ScZr3Co4 (Pmmm, No. 47)
functional: DFT-r2SCAN
closest Zr–Co contact distance: 2.73 angstrom
closest Sc–Co contact distance: 2.77 angstrom

CoZn6 (Cmmm, No. 65)
functional: DFT-r2SCAN
remark: metallic, and in good metals electrons carry most of the heat
ratio of bulk modulus to shear modulus: 1.74
longitudinal wave velocity: 4.82 km s⁻¹
shear-wave speed c_s: 2.75 km s⁻¹
mean sound velocity v_m: 3.06 km s⁻¹
Debye temperature T_D: 376 K
theoretical minimum κ_L: 0.98 W m⁻¹ K⁻¹